{"compound": "SiGe (F-43m) with Pb on 6.25% of the Ge sites (1.5×10²¹ cm⁻³)", "system": "ordered alloy, periodic array of neutral dopants, at the undoped r2SCAN lattice, no spin-orbit coupling", "method": "r2SCAN meta-GGA", "remark": "the same calculation in HSE06 missed its lab check; other states lie between the host-like edges", "theoretical change in the band gap on doping (between the host-like band edges) [eV]": -0.090}
{"compound": "SnO2 (P42/mnm) heavily doped with Zr to 1.1×10²¹ cm⁻³ (4.17% substitution of Sn)", "system": "without spin-orbit coupling, periodic arrangement of neutral dopant atoms, undoped bulk r2SCAN cell dimensions", "method": "TASK on r2SCAN geometries", "remark": "the same calculation in HSE06 missed its lab check", "theoretical change in the band gap on doping (between the host-like band edges) [eV]": 0.190}
{"compound": "SiGe (F-43m) with Sb on 3.7% of the Si sites (8.7×10²⁰ cm⁻³)", "system": "ordered alloy, periodic array of neutral dopants, at the undoped r2SCAN lattice, no spin-orbit coupling", "method": "HSE06 on r2SCAN geometries", "remark": "this method missed its lab check", "theoretical change in the band gap on doping (between the host-like band edges) [eV]": -0.042}
{"compound": "GaN (space group P63mc) doped with 1.2×10²¹ cm⁻³ Mg (2.78% of the Ga sublattice)", "system": "without spin-orbit coupling, periodic arrangement of neutral dopant atoms, undoped bulk r2SCAN cell dimensions", "method": "HSE06 on r2SCAN geometries", "remark": "this method missed its lab check", "theoretical change in the band gap on doping (between the host-like band edges) [eV]": -0.037}
{"compound": "InP:Be (F-43m, [Be] = 1.2×10²¹ cm⁻³, 6.25% of the In sublattice)", "system": "periodically arranged neutral impurities, cell dimensions from r2SCAN+rVV10 for the undoped crystal, no spin-orbit interaction", "method": "r2SCAN meta-GGA", "remark": "the same calculation in HSE06 missed its lab check", "theoretical change in the band gap on doping (between the host-like band edges) [eV]": 0.025}
{"compound": "SiGe:Al (F-43m, [Al] = 1.5×10²¹ cm⁻³, 6.25% of the Si sublattice)", "system": "ordered alloy, periodic dopants in charge state q = 0, undoped lattice parameters from r2SCAN, w/o SOC", "method": "LAK on r2SCAN geometries", "remark": "the same calculation in HSE06 missed its lab check", "theoretical change in the band gap on doping (between the host-like band edges) [eV]": -0.079}
{"compound": "antimony-doped P6₃mc ZnO with 1.39% substitution on the zinc sublattice (5.9×10²⁰ dopant atoms/cm³)", "system": "periodic impurity array (q = 0), undoped r2SCAN latt. params., site sym. 3m, w/o SOC", "method": "TASK on r2SCAN geometries", "remark": "the same calculation in HSE06 missed its lab check; another form is close in energy, and other methods may prefer it", "theoretical change in the band gap on doping (between the host-like band edges) [eV]": 0.208}
{"compound": "Si-doped Ge (Fd-3m, 3.4×10²⁰ cm⁻³, 0.781 at.% substitutional Si)", "system": "periodic neutral impurities, r2SCAN lattice of the undoped host, spin-orbit coupling neglected, conduction band minimum taken at the L point", "method": "HSE06 on r2SCAN geometries", "remark": "this method missed its lab check; the band edge that is followed isn't the host's outermost in this method", "theoretical change in the band gap on doping (between the host-like band edges) [eV]": 0.006}
{"compound": "oxygen-doped P6₃mc GaN with 2.08% substitution on the nitrogen sublattice (9.2×10²⁰ dopant atoms/cm³)", "system": "without spin-orbit coupling, periodic arrangement of neutral dopant atoms, undoped bulk r2SCAN cell dimensions", "method": "TASK on r2SCAN geometries", "remark": "the same calculation in HSE06 missed its lab check", "theoretical change in the band gap on doping (between the host-like band edges) [eV]": -0.102}
{"compound": "Ia-3 In2O3 containing 1.9×10²¹ Ga atoms/cm³ in place of 6.25% of the In atoms", "system": "ordered array of neutral impurities, 6 nearest-neighbor O, pure host's r2SCAN lattice, local symmetry -3, spin-orbit coupling neglected", "method": "TASK on r2SCAN geometries", "remark": "the same calculation in HSE06 missed its lab check; another form is close in energy, and other methods may prefer it", "theoretical change in the band gap on doping (between the host-like band edges) [eV]": -0.050}
{"compound": "SiGe:Ga (F-43m, [Ga] = 1.5×10²¹ cm⁻³, 6.25% of the Ge sublattice)", "system": "ordered alloy, periodic dopants in charge state q = 0, undoped lattice parameters from r2SCAN, w/o SOC", "method": "TASK on r2SCAN geometries", "remark": "the same calculation in HSE06 missed its lab check", "theoretical change in the band gap on doping (between the host-like band edges) [eV]": -0.086}
{"compound": "InGaZnO4 (R3m) with Zr on 11.1% of the Ga sites (1.4×10²¹ cm⁻³)", "system": "crystal with Ga and Zn in separate layers, periodic array of neutral dopants, at the undoped r2SCAN lattice, no spin-orbit coupling", "method": "LAK on r2SCAN geometries", "remark": "the same calculation in HSE06 missed its lab check", "theoretical change in the band gap on doping (between the host-like band edges) [eV]": 0.129}
{"compound": "ZnO (P63mc) with F on 2.78% of the O sites (1.2×10²¹ cm⁻³)", "system": "periodic array of neutral dopants, at the undoped r2SCAN lattice, no spin-orbit coupling", "method": "LAK on r2SCAN geometries", "remark": "the same calculation in HSE06 missed its lab check", "theoretical change in the band gap on doping (between the host-like band edges) [eV]": -0.060}
{"compound": "Ca-doped InGaZnO4 (R3m, 25% of Zn sites substituted, 3.1×10²¹ cm⁻³)", "system": "crystalline, Ga and Zn in distinct layers, ordered neutral dopants, lattice constants fixed at pristine r2SCAN values, SOC neglected", "method": "r2SCAN meta-GGA", "remark": "the same calculation in HSE06 missed its lab check", "theoretical change in the band gap on doping (between the host-like band edges) [eV]": 0.410}
{"compound": "In-site-doped InAs (F-43m) with 5.6×10²⁰ Si atoms per cm³ (3.12% of that sublattice)", "system": "periodically arranged neutral impurities, cell dimensions from r2SCAN+rVV10 for the undoped crystal, no spin-orbit interaction", "method": "r2SCAN meta-GGA", "remark": "the same calculation in HSE06 missed its lab check", "theoretical change in the band gap on doping (between the host-like band edges) [eV]": -0.064}
{"compound": "In-site-doped InP (F-43m) with 3.1×10²⁰ Cd atoms per cm³ (1.56% of that sublattice)", "system": "periodically arranged neutral impurities, cell dimensions from r2SCAN+rVV10 for the undoped crystal, no spin-orbit interaction", "method": "r2SCAN meta-GGA", "remark": "the same calculation in HSE06 missed its lab check", "theoretical change in the band gap on doping (between the host-like band edges) [eV]": -0.023}
{"compound": "InGaZnO4 (R3m) with Ti on 11.1% of the In sites (1.4×10²¹ cm⁻³)", "system": "crystal with Ga and Zn in separate layers, periodic array of neutral dopants, at the undoped r2SCAN lattice, no spin-orbit coupling", "method": "TASK on r2SCAN geometries", "remark": "the same calculation in HSE06 missed its lab check; dopant states pin the Fermi level, so the carrier count is an estimate", "theoretical change in the band gap on doping (between the host-like band edges) [eV]": 0.093}
{"compound": "zinc-doped P6₃mc GaN with 2.08% substitution on the gallium sublattice (9.2×10²⁰ dopant atoms/cm³)", "system": "without spin-orbit coupling, periodic arrangement of neutral dopant atoms, undoped bulk r2SCAN cell dimensions", "method": "LAK on r2SCAN geometries", "remark": "the same calculation in HSE06 missed its lab check", "theoretical change in the band gap on doping (between the host-like band edges) [eV]": -0.061}
{"compound": "C-doped Si3Ge (P-4m2, 0.694% of Si sites substituted, 2.5×10²⁰ cm⁻³)", "system": "ordered alloy, periodic array of neutral dopants, site beside 4 Si, at the undoped r2SCAN lattice, site symmetry -42m, no spin-orbit coupling", "method": "TASK on r2SCAN geometries", "remark": "the same calculation in HSE06 missed its lab check; another form is close in energy, and other methods may prefer it", "theoretical change in the band gap on doping (between the host-like band edges) [eV]": -0.010}
{"compound": "InP (F-43m) with S on 1.56% of the P sites (3.1×10²⁰ cm⁻³)", "system": "periodic array of neutral dopants, at the undoped r2SCAN+rVV10 lattice, no spin-orbit coupling", "method": "r2SCAN meta-GGA", "remark": "the same calculation in HSE06 missed its lab check", "theoretical change in the band gap on doping (between the host-like band edges) [eV]": -0.037}
{"compound": "B-doped Si3Ge (P-4m2, 3.12% of Ge sites substituted, 3.8×10²⁰ cm⁻³)", "system": "ordered alloy, periodic dopants in charge state q = 0, undoped lattice parameters from r2SCAN, w/o SOC", "method": "r2SCAN meta-GGA", "remark": "the same calculation in HSE06 missed its lab check", "theoretical change in the band gap on doping (between the host-like band edges) [eV]": 0.005}
{"compound": "3C-SiC (F-43m) with As on 3.12% of the C sites (1.5×10²¹ cm⁻³)", "system": "periodic array of neutral dopants, at the undoped r2SCAN lattice, no spin-orbit coupling", "method": "TASK on r2SCAN geometries", "remark": "the same calculation in HSE06 missed its lab check", "theoretical change in the band gap on doping (between the host-like band edges) [eV]": -0.196}
{"compound": "As-doped Si3Ge (P-4m2, 0.694% of Si sites substituted, 2.5×10²⁰ cm⁻³)", "system": "ordered alloy, periodic array of neutral dopants, site beside 2 Si and 2 Ge, at the undoped r2SCAN lattice, site symmetry mm2, no spin-orbit coupling", "method": "TASK on r2SCAN geometries", "remark": "the same calculation in HSE06 missed its lab check; another form is close in energy, and other methods may prefer it", "theoretical change in the band gap on doping (between the host-like band edges) [eV]": -0.016}
{"compound": "GaN (space group P63mc) doped with 2.7×10²¹ cm⁻³ Sn (6.25% of the Ga sublattice)", "system": "without spin-orbit coupling, periodic arrangement of neutral dopant atoms, undoped bulk r2SCAN cell dimensions", "method": "LAK on r2SCAN geometries", "remark": "the same calculation in HSE06 missed its lab check", "theoretical change in the band gap on doping (between the host-like band edges) [eV]": -0.267}